Calculated properties

formula; space group; case; functional; density [g/cm³]; relative volume difference from the pristine crystal with the same number of sites (uncertain by 0.5 percentage points or more) [%]
Mo; Im-3m, cubic; Si randomly substituted for Mo, concentration of 6.0 per 100 host sites; PBEsol; 10.2; -1.2